First-principles data

Within HSE06+D3, InAlTe$_{3}$ (P2$_{1}$/m) is found to have a lowest zone-centre optic mode frequency (negative when imaginary) of 12.20 cm^-1. Within DFT-PBEsol, TaNi$_{5}$Al$_{4}$ (P4/mmm) is found to have a lowest zone-centre optic mode frequency (negative when imaginary) of 79.63 cm^-1.